First-principles data

1. CuYSi(11-20) slab [P-6m2, No. 187], 4.1 Å film: DFT (PBEsol) work function Φ 3.62 eV